Simulation summary

## Al diffusion along the coincidence interface of Ru(0001) with O-terminated α-quartz SiO2(0001), matched at 13:4 surface cells, rotated by 13.9°, SiO2 strained by -0.9% and -0.9%
DFT (PBEsol) results
remark: the same calculation in r2SCAN missed its lab check; an idealized interface
relative stability of substitutional Al (energy above the lowest-energy Al state there): 1.04 eV
Al interstitial(cy) energy relative to the Al ground-state configuration there: 0.00 eV

## polar orthorhombic HfO2 [Pca2_1], zirconium-on-hafnium substitution adjacent to a scandium-on-hafnium substitution, charge 0, spin 1/2, about C1 symmetry, nucleus: Hf with 7 O at 2.03 to 2.24 Å, 2.24 Å from the atom with the most spin
DD-PBE0 on HSE06 geometries results
remark: the electron may be partly the host's own; the isotropic part lacks core polarization
isotropic hyperfine coupling constant of ¹⁷⁷Hf: -15.1 MHz
axial part (A∥ − A_iso)/2 of the ¹⁷⁷Hf hyperfine tensor: 0.30 MHz

## NiSi [Pnma], C-N pair (both atoms off-center substitutionals on Ni sites), MnP-type structure, 96-site supercell
RPBE on rescaled r²SCAN geometries results
remark: not checked against measurements; may include binding to the vacancies beside the guests; the two sharing one site, which wasn't tried, may be lower; the interaction reaches far, so further shells and periodic images may matter
binding energy of the lowest-energy configuration found (positive = attractive): 1.149 eV

## ZrO2 in the polar orthorhombic Pca2_1 phase, coherent (nucleation-free) switching via the tetragonal phase, (011) film, 0% biaxial strain
HSE06 on r²SCAN+rVV10 geometries results
theoretical bandgap energy (at the transition state): 5.85 eV

## Pt [Fm-3m], [010] step on the (100) surface, no reconstruction, monolayer-high, from the (301) vicinal surface with 5.9 Å wide terraces
RPBE on rescaled PBEsol geometries results
remark: such dipoles came out smaller than the few measured ones
electric dipole moment of one repeat length of step (positive for work function change ΔΦ < 0): 0.153 D

## W substitutional at the Te site of freestanding single-layer 2H-MoTe2
HSE06 hybrid DFT results
remark: a lower bound, as the guest's own compounds aren't counted; not checked against measurements
defect formation energy in the neutral charge state, Mo-rich limit, bulk bcc W as the W reservoir: 4.30 eV
defect formation energy in the neutral charge state, Te-rich limit, bulk bcc W as the W reservoir: 4.80 eV

## interstitially incorporated Ru in amorphous W50Si20N30, relaxed from the largest voids, site-averaged
RPBE on r²SCAN geometries results
remark: the same calculation in r2SCAN missed its lab check; a learned potential made the glass; an estimate, as the glass settled further at some sites; single hops understate the barrier to diffusion
solution energy at the saddle point of the lowest-barrier hop, relative to bulk Ru: 1.67 eV

## Cu [Fm-3m], cleavage through a sheet of Ag on Cu sites in the (111) plane, 18.09 Ag per nm² or 1 per primitive cell of the plane, neutral cell, cut between atomic planes 2.06 Å apart
RPBE on rescaled r²SCAN geometries results
remark: the same calculation in r2SCAN missed its lab check
change in relaxed cleavage energy per silver atom (energy of segregation from the crystal to the cleaved surface, negative means embrittlement): -0.30 eV
relative change in relaxed work of separation with respect to the pure crystal: -37.0 %

## thermal ALD of CoSi2 on Co/Si-terminated CoSi2(110) using CoCl2 and then SiH4, doses: 10 Pa for 2 s then 100 Pa for 10 s, with 5 s purges
a mean-field microkinetic model on optB88-vdW//rev-vdW-DF2 (worse than guessing on published processes) results
remark: this model missed its lab check; growth may be false or begin too cold, as the functionals may put it too far downhill; growth from the precursor alone may be false; unlimited, CVD-like growth from an endless supply of gas; the amount may depend on the film's assumed reach
net Co growth per cycle at 300 °C: 47 atoms/nm²
net Si growth per cycle at 300 °C: 94 atoms/nm²
net Co growth per cycle at 400 °C: 47 atoms/nm²
net Si growth per cycle at 400 °C: 93 atoms/nm²

## one N atom on free-standing graphene with a divacancy rebuilt as three pentagons and three heptagons, at the maximum of the minimum-energy path through the sheet
r²SCAN+rVV10 results
remark: bonds of the sheet break open
guest–midplane distance: 0.00 angstrom
atoms-in-molecules (Bader) charge of the nitrogen atom: -1.45 e
magnetic moment in the PAW sphere of N: 0.00 μB
shortest distance between the guest N and the C atoms of the sheet: 1.28 angstrom
maximum atomic displacement in the sheet: 0.39 angstrom
strain energy of the sheet: 3.21 eV

## SrHfO3-based perovskite alloy with 1 Zn on the Hf sublattice and 2 La on the Sr sublattice per 8 formula units, most stable configuration found, fully relaxed, P1 symmetry, pseudocubic a ≤ b ≤ c
DFT (PBEsol) results
remark: not checked against measurements
a: 4.055 angstrom
lattice constant b: 4.064 angstrom
c: 4.065 angstrom
volume per formula unit: 66.98 Å³
mean octahedron–anion–octahedron bond angle: 154.0 degrees
largest cell-angle deviation Δθ_max from 90°: 0.7 degrees

## reaction Ti(CH3)2Cp2(g) + 11 AlH3(N(CH3)3)(g) → Al3Ti(s) + AlCp(g) + 7 AlH2(CH3)(g) + 11 N(CH3)3(g) + 9/2 H2(g)
ωB97M-V with measured sublimation enthalpies and rev-vdW-DF2's formation energy of the solid results
remark: this method missed its lab check
ΔH_298K for the reaction: 5.11 eV